Calculated properties

Calculations on an O atom (bonded to 3 In and 1 Ga; 2.99 Å from the defect) at interstitial H (charge -1; as a hydroxyl; nearest metals Ga at 2.4 Å, In at 2.5 Å, In at 2.8 Å, In at 3.2 Å and Zn at 3.3 Å) in a-InGaZnO4 cooled at a rate of 3 × 10¹² K/s with HSE06 on r2SCAN geometries (remark: such values missed their lab check; a learned potential made the glass; it may ionize in a larger cell; metals trap two of the electrons, and in HSE06 such forms are almost never as stable as charge +1; includes a lasting rearrangement of the glass; the sign means little, as η is near 1) yield a C_Q (e²qQ/h) of ¹⁷O of -1.17 MHz.